Calculated properties

formula; symmetry; case; theory; remark; result
La4PdAg3; Pmm2; +0.75% biaxial strain in the (001) plane; SevenNet-l3i5 (machine-learned potential); -; "strain energy Es 0.418 meV/atom; average in-plane stress (tensile positive) 0.314 GPa"
BiAlS; Cmc21; -3% (001) biaxial strain; SOGGA; doubtful; strain energy Es 15.18 meV/atom
Mg6SnO8; Fm-3m; +1.5% biaxial strain in the (001) plane; r²SCAN; -; "strain energy Es 3.354 meV/atom; average in-plane stress (tensile positive) 3.658 GPa"
AgLi2AsSeS3; Cm; +2.4% equibiaxial strain in (100), other strain components zero; PBEsol; -; "strain energy Es 6.201 meV/atom; average in-plane stress (tensile positive) 1.987 GPa"
Co2Nb; P63/mmc; -3% (10-10) biaxial strain; r²SCAN; doubtful; "strain energy Es 17.49 meV/atom; average in-plane stress (tensile positive) -7.376 GPa"
Au4Pt2Ca; I4/mmm; uniaxial strain ∥ [110]: -1.2%; PET-OMat-S (machine-learned potential); -; "strain energy Es 1.397 meV/atom; uniaxial stress σ (positive in tension) -1.983 GPa"
PtIrFe6Ti8; I4/mmm; -1% (110) biaxial strain; PET-MAD-S 1.6 (machine-learned potential); -; "strain energy Es 2.712 meV/atom; average in-plane stress (tensile positive) -3.143 GPa"
Ag2Rb5KBr4; C2/m; -2.25% uniaxial deformation along [100], cell otherwise fixed; PBEsol; -; "strain energy Es 1.266 meV/atom; uniaxial stress σ (positive in tension) -0.451 GPa"
MgTe (magnesium telluride); Fm-3m; uniaxial strain ∥ [001]: +1%; CHGNet 0.3.0 (machine-learned potential); -; "strain energy Es 0.237 meV/atom; uniaxial stress σ (positive in tension) 0.266 GPa"
L1₂-ordered AgPt3; -; uniaxial strain ∥ [111]: +2.25%; EAM (force field); -; "strain energy Es 4.819 meV/atom; uniaxial stress σ (positive in tension) 4.319 GPa"
anosovite-type tantalum(V) nitride; -; +3% uniaxial deformation along [001], cell otherwise fixed; PET-OMat-S (machine-learned potential); -; "strain energy Es 12.98 meV/atom; uniaxial stress σ (positive in tension) 10.27 GPa"
NiCr3; Pm-3n; +0.5% (001) biaxial strain; PET-OMat-S (machine-learned potential); -; "strain energy Es 0.684 meV/atom; average in-plane stress (tensile positive) 1.984 GPa"
In2Ni3Se2 shandite; -; +1% uniaxial deformation along [1-100], cell otherwise fixed; PET-OMAD-S (machine-learned potential); -; "strain energy Es 0.664 meV/atom; uniaxial stress σ (positive in tension) 1.255 GPa"
BiInO3; Pna21; +2.25% biaxial strain in the (100) plane; PET-MAD-S 1.6 (machine-learned potential); -; "strain energy Es 5.536 meV/atom; average in-plane stress (tensile positive) 2.683 GPa"
Ti4Bi2NaCsO12; Amm2; -0.5% (001) biaxial strain; MACE-MPA-0 (machine-learned potential); -; "strain energy Es 0.410 meV/atom; average in-plane stress (tensile positive) -0.897 GPa"
Sn2Ge3Se5; Immm; -3% (001) biaxial strain; PET-MAD-S 1.6 (machine-learned potential); -; "strain energy Es 14.88 meV/atom; average in-plane stress (tensile positive) -3.282 GPa"
SnTi4S10; C2/m; +3.6% equibiaxial strain in (001), other strain components zero; rev-vdW-DF2; -; "strain energy Es 14.58 meV/atom; average in-plane stress (tensile positive) 3.207 GPa"
Bi3Hg4K; P4/mmm; -3% (001) biaxial strain; PET-OMat-S (machine-learned potential); -; "strain energy Es 4.750 meV/atom; average in-plane stress (tensile positive) -0.618 GPa"
Cu4Al; P213; +2% biaxial strain in the (110) plane, other dimensions held; EAM (force field); -; "strain energy Es 6.535 meV/atom; average in-plane stress (tensile positive) 3.858 GPa"
NiPt3Co2Fe6; Amm2; +2.25% equibiaxial strain in (100), other strain components zero; PBEsol; doubtful; strain energy Es 15.87 meV/atom
β-Li3TaO4; C2/c; +1% uniaxial strain along [001]; r²SCAN; -; "strain energy Es 0.335 meV/atom; uniaxial stress σ (positive in tension) 1.617 GPa"
Y2ScZn6Al6; Fmmm; -2.4% uniaxial strain along [001]; PET-OMat-S (machine-learned potential); -; "strain energy Es 4.251 meV/atom; uniaxial stress σ (positive in tension) -3.189 GPa"
In2CuAgS4; I-42m; sheared by +3.38% between the [001] and [110] axes; PBEsol+D3(BJ); -; "strain energy Es 2.079 meV/atom; shearing stress 0.930 GPa"
beta-berlinite (aluminum phosphate); -; +2% (0001) biaxial strain; PBEsol; -; "strain energy Es 3.696 meV/atom; average in-plane stress (tensile positive) 2.208 GPa"
Mg2BaSi2O7; C2/c; +3% (001) biaxial strain; PET-MAD-S 1.6 (machine-learned potential); -; "strain energy Es 5.796 meV/atom; average in-plane stress (tensile positive) 2.005 GPa"
GaBPAs; R3m; +2.4% equibiaxial strain in (0001), other strain components zero; PBEsol; -; "strain energy Es 13.58 meV/atom; average in-plane stress (tensile positive) 5.413 GPa"
RhLi2Cs2O4; Immm; +3% (001) biaxial strain; PET-OMat-S (machine-learned potential); -; "strain energy Es 10.71 meV/atom; average in-plane stress (tensile positive) 3.226 GPa"
TiZrN2; C2/m; uniaxial strain ∥ [100]: -4.5%; PET-OMat-S (machine-learned potential); -; "strain energy Es 22.22 meV/atom; uniaxial stress σ (positive in tension) -14.51 GPa"
ramsdellite titanium dioxide; -; +1% (100) biaxial strain; SevenNet-0 (machine-learned potential); -; "strain energy Es 1.419 meV/atom; average in-plane stress (tensile positive) 1.903 GPa"
cubic SrSnO3; Pm-3m; -1.5% biaxial strain in the (111) plane; PBEsol; -; "strain energy Es 5.882 meV/atom; average in-plane stress (tensile positive) -4.620 GPa"
Al5GaAs6; Pmm2; -1.2% (001) biaxial strain; PET-OMAD-S (machine-learned potential); -; "strain energy Es 2.050 meV/atom; average in-plane stress (tensile positive) -1.211 GPa"
Au2Ag5; I4/mmm; +1% (100) biaxial strain; PBEsol; -; "strain energy Es 2.256 meV/atom; average in-plane stress (tensile positive) 2.123 GPa"